Computed values

1. SnY4SbS2 (P2/m, No. 10), biaxial ε_∥ = -1.6%, (010) plane: r²SCAN lattice parameter a 7.092 Å, unit-cell edge length b 4.218 Å, unit cell dimension c 7.119 Å, crystallographic density D_x 5.461 g/cm3, avg. NN distance r_NN 2.865 Å, minimum first-shell distance around S 2.816 Å